Simulation summary

Bi4S3Te3 (Cm), two-dimensional crystal, thickness of 2 layers; r²SCAN+rVV10 (remark: doubtful); ionization potential (IP) 4.85 eV
Nb4C3N (Pm-3m); DFT-r2SCAN; atomic volume 11.1 Å³/atom
rock-salt YSe (Fm-3m), Te substituting for Se, 1 in 16; SevenNet-l3i5 (machine-learned potential); substitutional energy 0.98 eV
Al6NbW (Cmmm), neutral aluminum on the niobium site, 32 atoms per supercell; DFT-r2SCAN; mean outward NN displacement Δr around the defect -0.025 Å; largest displacement magnitude among host-lattice atoms 0.061 Å
SSeTe2Zn4 (Cm), (010) surface, film thickness 8.3 Å; DFT-PBE; EA 3.63 eV
β-Ga2O3 (C2/m), (100) surface, 17.9 Å film; revPBE+D3(BJ); ionization potential (IP) 7.00 eV
Ge3N4 (I-43d), neutral missing nitrogen atom, 28 atoms per supercell; DFT-PBE; cell spin magnetic moment 0.925 μ_B; maximum site-projected spin moment 0.105 μ_B
NbS3Se3W2 (Cm), two-dimensional crystal, 1 monolayer; DFT (LDA); computed bandgap energy 0.00 eV